An O atom (bonded to 3 Ga; 3.71 Å from the defect) at an O vacancy holding one H (charge +1; as H on metal; the missing O was bonded to 3 Ga; nearest metals Ga at 1.8 Å, Ga at 2.1 Å, Ga at 2.4 Å, Ga at 3.2 Å and Ga at 3.5 Å) in non-crystalline Ga2O3 was studied in r²SCAN (remark: not checked against measurements; a learned potential made the glass; without the cell's charged background, about 0.2 eV higher per unit of positive charge; with the core hole its sign may differ), where its O 1s binding energy shift in the initial-state approximation, relative to the O mean in the pristine film equals -0.04 eV and its initial-state O 1s core-level shift (CLS) from the same atom's binding energy in the pristine structure equals -0.01 eV.